Calculated properties

DFT-r2SCAN predicts that MoGeSi in P4/nmm has an incompressibility of 185 GPa.

DFT-r2SCAN predicts that K2Ba4Sn7Sb2O24 in P-1 has an incompressibility of 86 GPa.